We ran DFT-r2SCAN on Ag2Cu3Al3 in C2/m and found that its average DOS within approximately ±0.2 eV of the Fermi level is 0.216 states/eV per atom.
When MgLuIn3Tl3 in P-4m2 is calculated with DFT-PBE, the average DOS within approximately ±0.2 eV of the Fermi level is 0.536 states/eV per atom.
When ordered InSbSe0.5Te2.5 in Cm is calculated with PBE+D3(BJ) (remark: doubtful), the average DOS within approximately ±0.2 eV of the Fermi level is 0.235 states/eV per atom.
When CoMnLi2P2 in P-4m2 (biaxial ε∥ = +1%, (001) plane) is calculated with DFT-PBE, the average DOS within approximately ±0.2 eV of the Fermi level is 0.529 states/eV per atom, the strain energy Es is 1.511 meV/atom and the direction-averaged in-plane stress σip (positive for tension) is 1.755 GPa.